Formula & Symmetry & Functional & Result \\
\hline
Cs$_3$Y$_3$PuO$_8$ & R$\bar{3}$m & DFT (r2SCAN) & unsigned on-site spin magnetic moment (Pu, w/ SOC) 3.37 Bohr magnetons; total spin mag. moment incl. SO coupling 3.83 μB per formula unit \\
Sr$_2$Au$_3$P & Pmm2 & DFT (r2SCAN) & imaginary dielectric function ε$_2$ (interband only) at 0.5 eV 7.0; imaginary dielectric function ε$_2$ (interband only) at 0.75 eV 12; imaginary dielectric function ε$_2$ (interband only) at 1 eV 8.0; imaginary dielectric function ε$_2$ (interband only) at 1.25 eV 13; imaginary dielectric function ε$_2$ (interband only) at 1.5 eV 15; imaginary dielectric function ε$_2$ (interband only) at 2 eV 7.0 \\
Dy$_6$CoTe$_2$ & P$\bar{6}$2m & r2SCAN+rVV10 & average Dy Bader charge 0.95 e; average Co Bader charge -2.30 e; average Te Bader charge -1.70 e \\
TlCuGaF6 & C2 & r2SCAN+U & electric field gradient V$_{zz}$ at Tl -7.60 ×10²¹ V/m²; (V$_{xx}$ − V$_{yy}$)/V$_{zz}$ at the Tl site 0.34; electric field gradient V$_{zz}$ at Cu -26.7 ×10²¹ V/m²; (V$_{xx}$ − V$_{yy}$)/V$_{zz}$ at the Cu site 0.08; magnitude of the Cu quadrupole coupling constant 142 MHz; Cu NQR frequency ν$_{NQR}$ (highest line) 71.0 MHz \\
PtAl$_6$Ge$_2$ & P$\bar{6}$2m & DFT (r2SCAN) & B$_0$ 94 GPa \\
InHF & C2/m & r2SCAN+rVV10 & volume-normalized absorption cross section of a small nanosphere in water (400–700 nm) 14 μm²/μm³; volume-normalized absorption cross section of a small nanosphere in water (700–1350 nm) 3.0 μm²/μm³ \\
C26H22CuN4O10 & P-1 & r2SCAN+rVV10 & average electron effective mass 31.00 m_0 \\
Co$_2$Rh$_2$Pt & C2/m & DFT (r2SCAN) & cobalt 3d occupation number per atom 7.6; centroid of the occupied Co 3d PDOS (E$_F$ = 0) -2.85 eV; rhodium 4d occupation number per atom 8.3; centroid of the occupied Rh 4d PDOS (E$_F$ = 0) -2.90 eV; platinum 5d occupation number per atom 8.9; centroid of the occupied Pt 5d PDOS (E$_F$ = 0) -3.83 eV \\